reaction Ru(cymene)(chd)* → Ru(cymene)* + chd* on Ru(0001) precovered with 7.5 O per nm², 1.59 nm² cell, chd: 1,3-cyclohexadiene, cymene: p-cymene by harmonic transition-state theory on rev-vdW-DF2 (remark: this method missed its lab check on clean surfaces' barriers; the path may rise further; only an estimate, as no saddle converged; may be too fast, as any rise to the separated fragments isn't counted) -> common logarithm of the reaction probability per surface collision from the gas phase at 300 °C, layer blocking not included -3.7
MoOCl4* → MoCl4* + O* on Mo(321) precovered with 7.2 Cl/nm², supercell area of 1.11 nm² by harmonic transition-state theory on optB88-vdW//rev-vdW-DF2 (remark: the same calculation in rev-vdW-DF2 missed its lab check on clean surfaces' barriers; the layer rearranges into a higher form than its reference, and a lower one may exist; any barrier to entering the layer is left out; further bonds break past the saddle) -> common logarithm of the reaction probability per surface collision from the gas phase at 300 °C, layer blocking not included 0.0
splitting of surface-bound CH3CH2I into surface-bound CH2CH2I and H on the rhodium (111) surface already carrying 1.9 ethylcyclopentadienyl ligands per square nanometer, supercell area of 1.57 nm² by harmonic transition-state theory on rev-vdW-DF2 (remark: this method missed its lab check on clean surfaces' barriers; the barrier may be too high, as the path starts above the reactants' lowest state; any barrier to entering the layer is left out; only an estimate, as no saddle converged; may be too fast, as any rise to the separated fragments isn't counted; a reactant or product has no intact minimum; further bonds break past the saddle) -> common logarithm of the reaction probability per surface collision from the gas phase at 300 °C, layer blocking not included -1.7
elementary step HCHO* → CH2* + O* on Ir(111) precovered with 1.9 cyclopentadienyl groups per nm², supercell area of 1.61 nm² by harmonic transition-state theory on optB88-vdW//rev-vdW-DF2 (remark: the same calculation in rev-vdW-DF2 missed its lab check on clean surfaces' barriers; the layer has a lower arrangement that the search missed; any barrier to entering the layer is left out) -> common logarithm of the reaction probability per surface collision from the gas phase at 300 °C, layer blocking not included -4.2